First-principles data

F occupying the oxygen site in underdense a-InGaZnO₄ (ρ = 4.75 g cm⁻³), O site originally coordinated by Ga (1.82 Å) and two In (2.15 and 2.16 Å) by DD-PBE0 (remark: a learned potential made the glass; not checked against measurements; one site in one model) -> Fermi level, counted upwards from the conduction band minimum, at which the ion takes two electrons and parts into a neutral O vacancy and a distant ion (charge +1) -0.43 eV